Si2N2O in Cmc21, fluorine atom occupying an oxygen lattice site complexed with nitrogen on the oxygen site, charge +1, spin 1/2, about Cs symmetry, nucleus: N with 3 Si at 1.72 to 1.73 Å, 2.76 Å from the atom with the most spin, mean of 2 alike / DFT-HSE06 / net p spin on the atom (in its PAW sphere): 0.023 electrons